r2SCAN gives a (11-20) film of HfAgZn (about 9 Å thick, with In for the outermost Ag) a D(E) averaged from about 0.2 eV below to about 0.2 eV above EF of 0.533 states/eV per atom.